Calculated properties

When heavily selenium-doped 3C-SiC (F-43m) with 1.56% carbon-site substitution (7.6×10²⁰ cm⁻³) (neutral dopants in a periodic supercell, undoped r2SCAN lattice parameters, without SOC) is calculated with r2SCAN (remark: the same calculation in HSE06 missed its lab check), the optical effective mass of the electrons is 0.370 m_e and the unscreened plasma energy is 2.37 eV.
When rutile GeO2 (P42/mnm) with H on 2.08% of the O sites (1.5×10²¹ cm⁻³) (periodic array of neutral dopants, at the undoped r2SCAN lattice, no spin-orbit coupling) is calculated with r2SCAN (remark: the same calculation in HSE06 missed its lab check; the mass is rough, as the band is strongly mixed), the optical effective mass of the electrons is 0.779 m_e and the unscreened plasma energy is 1.62 eV.